DFT results

We ran Stillinger-Weber (force field) on CdZn3Te2Se2 [Amm2] and found that its θ_D^el is 249.8 K. When tetragonal BeZn3S4 [I-42m] is calculated with GGA-PBEsol, the θ_D^el is 410.4 K. When tetragonal MgBeSi2As4 [I-4] is calculated with GGA-PBEsol, the θ_D^el is 379.4 K. We ran optB88-vdW on BaPdZn2 [R-3m] and found that its θ_D^el is 206.2 K. When Ag2PtCu2Al3 [Cmm2] is calculated with GGA-PBEsol, the θ_D^el is 274.3 K. We ran GGA-PBEsol on hexagonal CsKLa2O4 [P-6m2] and found that its θ_D^el is 297.9 K. We ran GGA-PBEsol on orthorhombic WTa3C4 [Amm2] and found that its θ_D^el is 341.1 K. When tetragonal Ga4AlSb4As [I-4m2] is calculated with GGA-PBEsol, the θ_D^el is 269.1 K. When orthorhombic Y4AsP2Te [Cmmm] is calculated with HSE, the θ_D^el is 373.2 K. When tetragonal Nb3Au [P4/mmm] is calculated with r²SCAN, the θ_D^el is 274.6 K. As measured, Nb3Au (A15, Pm-3n) has a Debye temperature of 280 K (calorimetric). When monoclinic Mg2Ge2P3As [C2] is calculated with SevenNet-l3i5+D3(BJ) (machine-learned potential), the θ_D^el is 311.6 K. When monoclinic barium indate (Ba2In2O5) [P2_1/c] is calculated with GGA-PBEsol, the θ_D^el is 180.0 K. We ran GGA-PBEsol on PtIrGe2 [Pmc21] and found that its θ_D^el is 319.3 K. We ran GGA-PBEsol on orthorhombic YIrAl2 [Cmcm] and found that its θ_D^el is 310.7 K. When ScBr2I [Cmcm] is calculated with GGA-PBEsol, the θ_D^el is 134.5 K. When orthorhombic BaSn3Te4 [Cmmm] is calculated with GGA-PBEsol, the θ_D^el is 192.4 K. When tetragonal VRuCo2 [P4/mmm] is calculated with r²SCAN, the θ_D^el is 576.7 K. When rhombohedral SrCaO2 [R-3m] is calculated with AM05, the θ_D^el is 525.8 K. We ran HSE on rhombohedral ZnScS2 [R-3m] and found that its θ_D^el is 413.6 K. When KCu3Se2 [P-3m1] is calculated with GGA-PBEsol, the θ_D^el is 183.6 K. When rhombohedral Pb3CdSTe3 [R3m] is calculated with GGA-PBEsol, the θ_D^el is 172.6 K. We ran HSE on tetragonal IrAgCu2 [P4/mmm] and found that its θ_D^el is 267.4 K. When orthorhombic Sc2Ru3In [Cmmm] is calculated with HSE, the θ_D^el is 393.9 K. We ran GGA-PBEsol on tetragonal Ag2NiCu [P4/mmm] and found that its θ_D^el is 293.8 K. When Hf2ZrVN4 [Pmm2] is calculated with GGA-PBEsol, the θ_D^el is 557.6 K. When ScVO4 [P2/c] is calculated with PET-OMAD-S (machine-learned potential), the θ_D^el is 578.1 K. We ran GGA-PBEsol on hexagonal ScCdGa [P-6m2] and found that its θ_D^el is 342.3 K. We ran GGA-PBEsol on tetragonal Sr2Cd2SiGe [P4mm] and found that its θ_D^el is 264.2 K. When trigonal CaLaPtCu [P3m1] is calculated with GGA-PBEsol, the θ_D^el is 202.7 K. We ran DFT-LDA on tetragonal AgCuAl2S4 [I-42m] and found that its θ_D^el is 340.9 K. We ran MACE-MPA-0 (machine-learned potential) on Hf2Nb3V3S12 [P1] and found that its θ_D^el is 297.0 K. We ran rev-vdW-DF2 on orthorhombic Li3Cl2At [Imm2] and found that its θ_D^el is 159.7 K.